Calculated properties

Ce on W's site in 2H-WSe2 (P63/mmc) (with the pure elements as reservoirs) was studied in DFT-HSE06 (remark: a hybrid suits this metal reservoir poorly; not checked against measurements), where its E_f(q = -1, EF = E_VBM) equals -0.02 eV.

Co(CH2CHCH2)(CO)2 + H2O → CoH(CH2CHCH2)(OH)(CO)2 (gas phase, oxidative addition) was studied in CCSD(T)//ωB97X-D3(BJ) (remark: the same calculation in ωB97M-V missed its lab check on transition metals' reaction enthalpies; a large T1 diagnostic; a species has a lower, rearranged form; the path may end in a higher isomer of the product), where its ΔrH(298 K) equals 63.6 kJ/mol.

Within RPBE//r2SCAN+rVV10, the etch step HCl(g) → Cl (on 1 Ga) + H (on 1 O) (HCl splitting its H-Cl bond, starting over Ga and O) on fluorinated β-Ga2O3(010) with 2.9 terminal and 8.7 bridging F per nm² (1.37 nm² surface cell) (remark: not checked against measurements; the surface is metastable, as it has a lower form) is found to have an E_ads of the reactant (negative if bound) of -0.01 eV, a reaction energy from separated reactants to product of 0.08 eV and an energy of the same dissociation relative to the separated reactants, product in its lowest-energy structure found even if bonded otherwise than in the equation of -0.37 eV.

The reaction Sn(acnac)* + F* + Hacnac(g) → Sn(acnac)2* + HF(g) (acnac = 4-iminopent-2-en-2-olate) at a top Sn atom (originally bonded to 6 F) on (001) facet of SnF4 (1.65 nm² surface cell) was studied in RPBE//r2SCAN+rVV10 (remark: not checked against measurements), where its ΔE of ligand uptake equals -0.22 eV.

Within r2SCAN molecular dynamics, one impact of a neutral 5 eV Cl atom on a-SiO2 surface model carrying 1.4 free OH per square nanometre (incident along the normal, aimed at a point 0.1 Å from the highest Si atom, on a line that passes 1.28 Å from O at the top and 1.96 Å from H 0.1 Å above the top, slab at 0 K) (remark: not checked against measurements; one trajectory, not a mean; a learned potential made the glass) is found to have a θf (scattered Cl, from normal) of 48 deg and an angle through which the reflected Cl projectile is deflected from its original direction of 132 deg.

An O atom (bonded to 3 Ga; 2.69 Å from the defect) at an O vacancy (charge +2; the missing O was bonded to 3 Ga; nearest metals Ga at 2.0 Å, Ga at 2.1 Å, Ga at 2.7 Å, Ga at 2.9 Å and Ga at 3.3 Å) in amorphous gallium zinc oxide with an atomic Ga:Zn ratio of 5:1 was studied in DFT-r2SCAN (remark: such values missed their lab check; a learned potential made the glass; includes a lasting rearrangement of the glass), where its ¹⁷O C_Q equals 5.91 MHz and its electric-field-gradient (EFG) asymmetry η equals 0.07.

Within optB88-vdW//rev-vdW-DF2, surface reaction Al(C2H5)Br* → AlBr* + C2H5* over Al-terminated D0_23-ZrAl3(110) (remark: this method puts whole depositions too far uphill) is found to have a surface reaction energy ΔE, each adsorbate in its own cell of 0.40 eV.

Within PBEsol ΔSCF on r2SCAN+rVV10 geometries, a C atom (in C4H10AlO; bonded to 3 H and Al) of the adsorbed product of the step O-H* + AlMe2(OiPr) → O-AlMe(OiPr)* + CH4 on hydroxylated hexagonal La2O3(0001), with 10.0 OH per nm² (coverage 0.83 per nm²) (remark: not checked against measurements; one of several forms of this termination; the surface is metastable, as it has a lower form; the product may have lower forms; a little less sure, as it converged slowly) is found to have a C 1s XPS chemical shift vs. gas-phase DMAI (its C bonded to 3 H and Al) of -1.96 eV.

Within r2SCAN on r2SCAN+rVV10 geometries, an N atom (bonded to 2 H and C, and to Si of the surface) of intact adsorbed tBuNH2 on bare, unpassivated NiSi(010) (space group No. 62, Pnma setting, b shortest) (adsorbate coverage of 0.89 per nm²) (remark: the thin slab distorts; the surface is metastable, as it has a lower form) is found to have a ground-state partial charge on N from Bader analysis of -1.39 e, a final-state Bader charge of N, including the core-hole charge of -1.42 e and a number of electrons gained by the adsorbate on core-hole formation from Bader analysis, which overestimates the charge transfer of 0.42.

the gas-phase ligand exchange MnCp2 + Al(CH3)3 → Mn(CH3)Cp + Al(CH3)2Cp was studied in ωB97X-D3(BJ), where its new Mn–C bond length in the first product equals 2.06 Å, its Mn-C Mayer BO (bond formed, product 1) equals 1.02, its Hirshfeld charge q(Mn) in the first product equals 0.41 e, its length of the newly formed Al–C bond in the second product equals 2.26 Å, its Mayer bond order of the second product's new aluminum–carbon bond equals 1.88 and its Hirshfeld charge on Al in the second product equals 0.50 e.

Within r2SCAN+rVV10//rev-vdW-DF2, the reaction Al(CH3CH(CH2)CH3)2(dmap)* → Al(CH3CH(CH2)CH3)(dmap)* + CH3CH(CH2)CH3* on Al-terminated Ni2Al3(10-11) (dmap: 1-dimethylamino-2-propoxide) (remark: the same calculation in rev-vdW-DF2 missed its lab check) is found to have an energy barrier for the surface reaction from the adsorbed initial state of 0.36 eV and an energy of the activated complex relative to the reactant in the gas phase of -1.70 eV.

the clean TiC(100) surface with an adsorbed Mg_3 cluster (no reaction with the surface) was studied in DFT-PBEsol (remark: the same calculation in r2SCAN+rVV10 missed its lab check), where its energy of the non-flat (heaped or upright) geometry referenced to the flat-lying geometry equals 0.82 eV.